Simulation summary

With DFT (r2SCAN), we obtain for an O_i-S_Si pair in Si (in its lowest form at each charge) a minimum eigenvalue of the elastic dipole tensor P(q = +1), electron chemical potential at the VBM (positive for a defect that expands the host) of -0.3 eV, an intermediate principal component of the defect elastic dipole in charge state +1, Fermi energy at the valence-band maximum, positive for a defect that expands the host of 6.5 eV and a maximum principal elastic dipole, charge +1, EF − E_VBM = 0 (positive for expansion) of 17.1 eV.